DFT results

reaction Co(EtCp)2* → Co(EtCp)* + (EtCp)* on Si-terminated CoSi2(111) precovered with 8.1 H per nm², slab area 1.49 × 10⁻¹⁴ cm² per cell; rev-vdW-DF2 (remark: the layer has a lower arrangement that the search missed; the saddle is mainly another motion than the bond's breaking); Co-C bond length in the transition state (breaking bond) 2.06 Å; absolute value of the transition-state imaginary frequency, frozen slab 58 1/cm; q_Bader(ads) at the TS -0.41 e; ZPVE correction to the forward barrier height -0.12 eV
hexagonal gallium mononitride, Be at an interstitial site next to Fe on the Ga site (Be_i–Fe_Ga), charge +1, spin 2, about Cs symmetry, nucleus: Ga with 4 N at 1.92 to 1.96 Å, 3.23 Å from the atom with the most spin; DD-PBE0 on HSE06 geometries; ⁶⁹Ga quadrupole coupling constant 5.09 MHz; ∫(ρ↑ − ρ↓) dV over the atom's Voronoi cell 0.009 electrons
Re (P63/mmc); PBEsol + non-self-consistent spin-orbit coupling on rescaled r²SCAN geometries (remark: not checked against measurements); bulk Sharvin conductance per unit area in the [1-210] direction at 300 K 0.973 ×10¹⁵ S/m²
GaAs:Sb (F-43m, N_Sb = 3.4×10²⁰ cm⁻³, 1.56% of As sites), neutral dopants on a regular lattice, r2SCAN cell of the dopant-free crystal, SOC off; r2SCAN meta-GGA (remark: not checked against measurements); M_rms·V_cell for dopant scattering of electrons (q = 0.96 Å⁻¹, states 0.43 eV from Ec) 46 eV Å³
PdCl2 bulk phase (Pnnm), etch reaction PdCl2(s) + 2 HNMe2(g) → Pd(NMe2)2(g) + 2 HCl(g); rev-vdW-DF2//r²SCAN+rVV10 (remark: only r2SCAN+rVV10 has a lab check's verdict); overall reaction energy, normalised to the number of atoms removed 3.09 eV
alpha-quartz silicon(IV) oxide (#154), Li at an interstitial site next to Sn on the Si site (Li_i–Sn_Si), charge 0, spin 1/2, about C1 symmetry, nucleus: O with 2 Si at 1.61 Å, 3.24 Å from the atom with the most spin; PBEsol on HSE06 geometries; isotropic ¹⁷O hyperfine constant A_iso -30.3 MHz; ¹⁷O anisotropic HFCC A_aniso (A∥ = A_iso + 2A_aniso) -3.19 MHz; e²qQ/h for ¹⁷O -5.23 MHz; ∫(ρ↑ − ρ↓) dV over the atom's Voronoi cell 0.053 electrons
hydrogenated silicon-rich silicon nitride (SRN, a-SiN:H, H atomic fraction 13%) represented by Si52N56H16, reaction Si-H + H2 → Si-H + H2 of one molecule with one Si-H bond, at one 1.5 Å bond picked for a low transition state, with the attacked Si bonded to 1 H, 1 N and 2 Si, and the leaving H to 1 Si; r²SCAN+rVV10 (remark: the glass is a bond-switching model; a higher saddle may lie on the way); calculated E_LUMO − E_HOMO at Γ for the TS cell 2.13 eV
non-crystalline In–Ga–Zn oxide with [In]:[Ga]:[Zn] = 1:4:1, O atom (bonded to 1 In, 1 Ga and 1 Zn at 1.89 to 2.07 Å), quenched, defect-free, sample ID 3; LAK on r²SCAN geometries (remark: such values missed their lab check; a learned potential made the glass); ¹⁷O QCC (C_Q) 4.57 MHz
zirconium(III) nitride (ZrN) (#225), interstitial Ga (Ga_i) diffusion; optB86b-vdW on r²SCAN geometries (remark: not checked against measurements); barrier to long-range 3D migration 2.80 eV; transition-state solution energy of Ga, highest saddle, vs. elemental bulk Ga 10.96 eV; ΔE (true interstitial − most stable form, on a host atom's site) 1.96 eV; activation energy for migration as a true interstitial, with no stop on a host atom's site 0.84 eV
monoclinic zirconium(IV) oxide (#14), N on the O site next to Cl on the O site (N_O–Cl_O), charge +1, spin 1/2, on the O site with 3 Zr at a mean 2.09 Å and the O site with 3 Zr at a mean 2.09 Å, about C1 symmetry, nucleus: Zr with 6 O at 2.06 to 2.30 Å and 1 N at 2.16 Å, 2.16 Å from the atom with the most spin; DD-PBE0 on HSE06 geometries (remark: this charge is never the stable one; the isotropic part is numerically unsure by about 3 MHz; the isotropic part lacks core polarization); isotropic hyperfine parameter a for zirconium-91 11.9 MHz
short-circuited Ru/wz-Al0.67Sc0.33N/Ru heterostructure with all layers (0001)-oriented, 8 cation planes thick, ordered alloy with zigzag chains of the rarer cation, hcp Ru strained to fit the film, abrupt single-domain model, with 2/3 N added for each outermost cation at its top interface, polarized away from the top interface, planes counted from the interface that the polarization points away from; r²SCAN+rVV10 (remark: not checked against measurements); mean net Bader charge on the cations of cation layer 1 2.23 e; mean net Bader charge on the cations of cation layer 2 2.23 e; mean net Bader charge on the cations of cation layer 3 2.23 e; mean net Bader charge on the cations of cation layer 4 2.23 e; mean net Bader charge on the cations of cation layer 5 2.23 e; mean net Bader charge on the cations of cation layer 6 2.23 e
SiMe3Cl adsorbed on Pt(111), with a quarter layer of O in fcc hollows (2×2), coverage 0.94 × 10¹⁴ cm⁻², molecular state; r²SCAN+rVV10 (remark: at best metastable, as a reacted form is lower in r2SCAN+rVV10); net Bader charge of the adsorbate 0.13 e; adsorbate-induced work-function shift, Δφ -1.16 eV
an extra N atom in amorphous TaC, mean over cells, most stable site half filled in equilibrium with ideal N2 gas; PBEsol on rescaled r²SCAN geometries (remark: not checked against measurements; the glass itself settled at a site, which makes this unsure; a cell of the glass isn't fully settled; a most stable site has a host atom moved to another place, and a lower one may have been missed; a site's energy may be too low, if the glass itself settled; a learned potential made the glass); gas pressure at 25 °C as log₁₀(p/bar) -61.4; gas pressure at 100 °C as log₁₀(p/bar) -47.2; gas pressure at 400 °C as log₁₀(p/bar) -22.3
aqueous species Ir(C3H4N2)(H2O)5³⁺, octahedral, singlet, ligand bound by 1 ring N, protonated at ring N; ligand, in any protonation state: pyrazole; ωB97M-V/SMD//B3LYP-D4 with no outer waters; Ir–N(ring) Wiberg bond index 0.53; lowest Ir–H2O bond order (Wiberg) 0.32; highest Wiberg bond index (WBI) between Ir and a coordinated water molecule 0.39
β-gallium sesquioxide (#12), N on the O site next to Mg on the Ga site (N_O–Mg_Ga), charge +3, spin 1/2, on the O site with 3 Ga at a mean 1.91 Å and the Ga site with 6 O at a mean 2.00 Å, about C1 symmetry, nucleus: Mg with 5 O at 1.93 to 2.17 Å, part of the defect, 2.62 Å from the atom with the most spin; HSE06 hybrid DFT; ∫(ρ↑ − ρ↓) dV over the atom's Voronoi cell 0.005 electrons; d-orbital spin population in the atom's PAW sphere 0.001 electrons
the gas-phase protolysis Sc(Me-amd)3 + H2O2 → Sc(Me-amd)2(OOH) + HMe-amd, HMe-amd: N,N'-dimethylacetamidine, Me-amd: N,N'-dimethylacetamidinate; transition-state theory with Eckart tunneling on r²SCAN-D4//ωB97X-D3(BJ) (remark: the same calculation in ωB97M-V missed its lab check on rates; overstated, as the saddle lies below the reactants); base-10 logarithm of the limiting high-pressure rate constant k∞ in cm³ molecule⁻¹ s⁻¹ at 100 °C -9.4; base-10 logarithm of the limiting high-pressure rate constant k∞ in cm³ molecule⁻¹ s⁻¹ at 200 °C -9.4; base-10 logarithm of the limiting high-pressure rate constant k∞ in cm³ molecule⁻¹ s⁻¹ at 300 °C -9.7; base-10 logarithm of the limiting high-pressure rate constant k∞ in cm³ molecule⁻¹ s⁻¹ at 400 °C -10.4
amorphous Ga-Zn-O with Ga:Zn = 2:1, Zn atom (with a share of the trapped electrons; neighbours O at 1.90, 2.01 and 2.46 Å; nearest metal Ga at 2.36 Å; 2.55 Å from the defect) at interstitial H (charge -1; as a hydroxyl; nearest metals Ga at 2.4 Å, Zn at 2.5 Å, Zn at 2.6 Å, Zn at 2.6 Å and Ga at 2.7 Å); LAK on r²SCAN geometries (remark: such values missed their lab check; a learned potential made the glass; metals trap two of the electrons; includes a lasting rearrangement of the glass); nuclear quadrupole coupling constant C_Q of ⁶⁷Zn 39.6 MHz; EFG asymmetry parameter η 0.62
reaction Ir(EtCp)(CO)2* → Ir(CO)2* + (EtCp)* on Ir(111) precovered with 5.6 NH per nm², slab area 1.61 × 10⁻¹⁴ cm² per cell; harmonic transition-state theory on RPBE//rev-vdW-DF2 (remark: the layer rearranges into a higher form than its reference, and a lower one may exist; an adsorbate's ring lies on the surface, and has nearly left its metal; the layer has a lower arrangement that the search missed; the barrier may be too high, as the path starts above the reactants' lowest state; the search may have missed a lower arrangement of the layer; no saddle, and the path may rise further; may be too fast, as any rise to the separated fragments isn't counted); log10 of the forward rate constant in s⁻¹ at 200 °C 6.9; log10 of the forward rate constant in s⁻¹ at 300 °C 8.0; log10 of the forward rate constant in s⁻¹ at 400 °C 8.8
otherwise H-covered 4H-SiC(0001), reaction SiH3CH3(g) → SiH2CH3* + H* (dissociative adsorption) at two neighbouring top atoms (bare Si and bare Si), slab model with a 0.98 nm² lateral cell; rev-vdW-DF2//r²SCAN+rVV10 (remark: not checked against measurements; its electronic state is in doubt); reaction energy ΔE, separated reactants → product -2.97 eV
chlorine atom adsorbed on the Al termination of Al3Ti(110), chlorine in the energetically favored site, area density 1.4 nm⁻²; RPBE on rescaled rev-vdW-DF2 geometries (remark: the same calculation in rev-vdW-DF2 missed its lab check on pure metals); E_ads(Cl) with μ_Cl = E(HCl, g) − ½ E(H2, g), negative if exothermic -1.05 eV
α-aluminum(III) oxide, native O interstitial next to Ge on the Al site (O_i–Ge_Al), charge 0, spin 1/2, about C1 symmetry, nucleus: Al with 7 O at 1.87 to 2.12 Å, 2.01 Å from the atom with the most spin; r²SCAN on HSE06 geometries (remark: this charge is never the stable one; the isotropic part lacks core polarization); ²⁷Al isotropic hyperfine coupling constant -23.8 MHz; ²⁷Al anisotropic hyperfine constant b (A∥ = a + 2b) -0.76 MHz
ordered Mg0.125Zn0.875Se (#216), Re on the Zn site (Re_Zn), ordered-alloy cell, site 4b, Se coordination number 4, mean interatomic distance to these Se atoms 2.47 Å; DD-RSH-CAM (remark: spin-orbit coupling matters here, and is left out; less sure for a partly filled d or f shell); transition level ε(+2/+1) measured from the VBM 0.77 eV; transition level ε(+2/+1) measured down from the CBM 2.43 eV; transition level ε(+1/0) measured from the VBM 1.45 eV; transition level ε(+1/0) measured down from the CBM 1.75 eV
MoO2Br2* dissociation to MoOBr2* + O* over Si-precovered, Si-terminated Mo3Si(110) (8.9 adatoms/nm²), slab area 1.35 × 10⁻¹⁴ cm² per cell; rev-vdW-DF2 (remark: this method missed its lab check on clean surfaces' barriers); transition-state energy relative to the adsorbed reactant 0.35 eV; TS energy vs. gas-phase reactant -2.33 eV; ΔΔE_TS (covered − clean, each vs. gas phase) 0.28 eV
amorphous In-Ga-Zn oxide (In:Ga:Zn = 4:1:1), In atom (bonded to 4 O; to 6 O without the defect; 2.56 Å from the defect) at an O vacancy (charge +2; the missing O was bonded to 3 In and 1 Ga; nearest metals Ga at 2.3 Å, In at 2.6 Å, In at 2.6 Å, In at 2.6 Å and Zn at 2.7 Å); HSE06 on r²SCAN geometries (remark: such values missed their lab check, which had only other elements; a learned potential made the glass); ¹¹⁵In NQCC (C_Q) 225 MHz
otherwise H-terminated Si(111), reaction F* + H* → HF(g) (recombinative desorption) at two neighbouring top atoms (Ge-F and Ge-H), slab model with a 1.15 nm² lateral cell; RPBE//r²SCAN+rVV10 (remark: r2SCAN+rVV10 missed its lab check on barriers; a state with two lone dangling bonds may have a lower, spin-polarized form); ΔE‡ 1.69 eV; reverse reaction barrier relative to the adsorbed product state 0.21 eV; Ea,overall incl. desorption (largest energy increase from any state to a later one) 1.76 eV
HfO2 (amorphous, initially bare) after HF adsorption to a surface coverage of 15.1 per square nanometer, periodic surface cell, 1.20 nm² in area; r²SCAN+rVV10 (remark: a rebuilt layer, which a real surface needn't reach; from a provisional projection; one patch of a glass that a learned potential made); average F–Hf ICOHP of added F bonded to 2 Hf -3.71 eV; ICOBI bond index of the F–Hf bonds, averaged over added F with Hf coordination number 2 0.38
3C-gallium monophosphide, H at an interstitial site next to Mg on the Ga site (H_i–Mg_Ga), charge 0, atom: P with 1 H at 1.41 Å and 3 Ga at 2.37 to 2.38 Å, 1.4 Å from the defect; r2SCAN meta-GGA; net Bader charge on P in the ground state -0.06 e; defect-induced change in the Bader charge on phosphorus 0.74 e
the reaction NiCp2* → Ni(Cp)* + (Cp)* on Ni(111); RPBE//rev-vdW-DF2 (remark: the path may rise further; only an estimate, as no saddle converged); transition-state energy relative to the adsorbed reactant 0.67 eV; TS energy vs. gas-phase reactant 0.72 eV
MgZnSe2 (P-4m2), Re on Mg's site, an ordered alloy, with chemical potentials relative to the elements of 0 eV for Re and 0 eV for Mg; r²SCAN+rVV10 with HSE06 band edges (remark: the defect may not keep this charge in a larger cell; an unsure finite-size correction; not checked against measurements); E_form at the VBM (q = +4) 3.78 eV
step Si3H8* → SiH3SiH2* + SiH3* on the (111) surface of NiSi, Ni/Si-terminated, precovered with 0.6 iPr-dad per nm², 1.54 nm² cell, iPr-dad: 1,4-diisopropyl-1,4-diazabutadiene; r²SCAN+rVV10//rev-vdW-DF2 (remark: the same calculation in rev-vdW-DF2 missed its lab check on clean surfaces' barriers; a lower path, on which other bonds change too, may exist; the clean surface's value is doubtful; the clean surface's cell may differ in width); ΔΔE_TS (covered − clean, each vs. gas phase) -0.07 eV
HfZrO4 (Pc), La on Hf's site next to Mg on Hf's site, polar orthorhombic phase, Hf and Zr in alternate (001) planes, charge 0, spin 1/2, about C1 symmetry, nucleus: O with 2 Zr at 2.09 to 2.10 Å, 1 O at 2.15 Å and 1 Hf at 2.58 Å, with the most spin; HSE06 hybrid DFT (remark: a lower, rearranged state exists); isotropic ¹⁷O hyperfine constant A_iso -47.4 MHz; ¹⁷O anisotropic HFCC A_aniso (A∥ = A_iso + 2A_aniso) -96.6 MHz; e²qQ/h for ¹⁷O -9.72 MHz; EFG asymmetry parameter η 0.15; ∫(ρ↑ − ρ↓) dV over the atom's Voronoi cell 0.609 electrons; integrated s spin density inside the atomic PAW sphere 0.010 electrons
amorphous In-Zn-O with In:Zn = 2:1, In atom (bonded to 4 O at 2.03 to 2.10 Å), quenched, defect-free, sample ID 6; LAK on r²SCAN geometries (remark: such values missed their lab check, which had only other elements; a learned potential made the glass); ¹¹⁵In NQCC (C_Q) 153 MHz